Calculated properties

Mn2CuAuIn8 in P422; PBE; net magnetic moment 0.02 μB per atom
MnTe in P63/mmc, at 4 gigapascals; LDA; net magnetic moment 0.73 μB per atom
MnFeTe2 in P-3m1, +1% strain along [0001], no Poisson relaxation; LDA; net magnetic moment 1.27 μB per atom
Mn2Cu3Ni3 in P-4m2; PBEsol; net magnetic moment 1.14 μB per atom
Ba4MnRe2O12 in R-3m; PBE+U; net magnetic moment 0.26 μB per atom
low-temperature 2H-BaMnO3, -0.5% uniaxial deformation along [0001]; PBE; net magnetic moment 0.60 μB per atom
VSnTe4 in P2/m, strained +1.5% in shear between [100] and [010]; rVV10; net magnetic moment 0.00 μB per atom
FePtCo6 in P4/mmm, strained +3.6% in shear between [001] and [100]; PBEsol; net magnetic moment 1.60 μB per atom
VNbO2F3 in P-1; r2SCAN; net magnetic moment 0.00 μB per atom
magnetite (Fe3O4) in Fd-3m, -2% uniaxial strain along [001]; PBEsol; net magnetic moment 0.57 μB per atom [experiment: unstrained Fe3O4 (Fd-3m): saturation moment per atom 0.586 μB (approximate)]
RuNbO4 in Cmmm, +1.2% isotropic strain within the (001) plane; r2SCAN; net magnetic moment 0.21 μB per atom
Mn3AlB6O15 in R3; r2SCAN; net magnetic moment 0.48 μB per atom
Nb2Ni3Ge in P63/mmc; PBE; net magnetic moment 0.34 μB per atom
La2V2ZnGa8 in I4/mmm; PBE; net magnetic moment 0.00 μB per atom
Hf3VO8 in C2/m, +1% uniaxial deformation along [010]; PBEsol; net magnetic moment 0.08 μB per atom
MnGeS2 in C2/m; HSE06; net magnetic moment 0.00 μB per atom